A (001) film of HfTiO4 (about 7 Å thick (on the ordered crystal's own axes), with Se for the outermost O) was studied in hybrid DFT (HSE06), where its computed E_g (direct) equals 2.272 eV. A 2D slab of WMoSe4 (Cm, #8) (number of layers: 2) was studied in PBE0@PBE (remark: doubtful), where its electron affinity χ equals 3.22 eV. IrCu5 (C2/m, #12) was studied in DFT-PBEsol, where its shortest interatomic distance d_min equals 2.498 angstrom. Within DFT-PBEsol, AgGaO2 (P3m1, #156) is found to have a ⟨v_F⟩ of 1.320 10⁵ m/s. Within DFT-PBE, HfTa2C3 (P-3m1) (remark: without LO-TO splitting) is found to have a highest optical phonon frequency at Γ of 648 cm^-1. In2SbBi (P4mm, #99) was studied in rVV10, where its computed band-gap energy equals 0.00 eV. Within TPSS, a (110)-oriented film of MgO (film thickness ~12 Å) is found to have an ionization potential (IP) of 4.59 eV. Within PBE0@PBE, HfZrO4 (P-4m2) is found to have a computed width of the largest electronic gap close to E_F of 6.990 eV and a computed occupied-unoccupied gap of 6.990 eV. A (11-20) slab of CaBaS2 (R-3m, #166) (8.5 Å thin film) was studied in optB86b-vdW, where its ionization potential (IP) equals 4.28 eV. A 2D slab of CuSnO2 (P4mm, #99) (number of layers: 3) was studied in DFT (LDA), where its energy of cleavage equals 0.25 J m⁻². A (010) slab of NbW (Cmme, #67) (6.9 Å thin film) was studied in DFT-PBE, where its density of states within about 0.2 eV of the Fermi energy equals 0.998 states/eV per atom. Within HSE06@PBE, the (001) surface of GeSiO4 (P21) (7.0 Å film) is found to have an ionization potential (IP) of 9.46 eV. Within PET-OMat-S (machine-learned potential), Hf4Zr2C5N (Pm) is found to have a formation energy from the elements of -1.16 eV atom⁻¹. Within PBE0@PBE, a 2D slab of ZrPtS2Se2 (Pm, #6) (number of layers: 2) is found to have a computed E_g (direct) of 2.210 eV. Within PET-OMat-S (machine-learned potential), a Sb(Pb) center in SrPbNb2O6 (Fm-3m, #225) (site fraction 1/4) (remark: doubtful: the cell's symmetry or starting geometry may have kept it from a lower structure) is found to have a substitution energy of 2.36 eV. The (010) surface of Cd5HgS6 (Cm) (6.3 Å film) was studied in DFT (LDA), where its ionization potential (IP) equals 5.84 eV.